Calculated properties

Crystal, Symmetry, Case, Method, Remark, Result
TaVS5 (tantalum vanadium sulfide), #107, at 3 GPa, DFT (PBEsol), -, density of states within about 0.2 eV of the Fermi level 0.542 states/eV per atom
NbTaAlYO8, #3, +2% uniaxial strain along [010], DFT (PBE), -, lattice constant a 4.788 Å; lattice constant b 5.845 Å; lattice constant c 5.088 Å; density 6.038 g/cm³; mean distance to the nearest neighbour 1.938 Å; shortest distance from Y to its first shell of neighbours 2.190 Å
Al3B3N5P, #38, -, DFT (PBEsol), -, hole mass (harmonic mean over directions) 1.438 m_e
HfPN3, Amm2, -, r2SCAN meta-GGA, -, bulk modulus 185 GPa
Ga3AlO6, Cm, -, SevenNet-0+D3(BJ) (machine-learned potential), -, volume 10 Å³/atom
Rh-Mg compound RhMg, #221, on the lattice of RhAl, r2SCAN meta-GGA, doubtful, mean Fermi velocity 8.312 10⁵ m/s
Ca4CBr4, #139, -, DFT (PBE), doubtful: the gap is so narrow that the bands may be inverted, hole mass (harmonic mean over directions) 0.520 m_e
Mn-Fe-Ni compound MnFe2Ni9, #65, -0.5% biaxial strain in the (001) plane, PET-OMat-S (machine-learned potential), -, volume 11 Å³/atom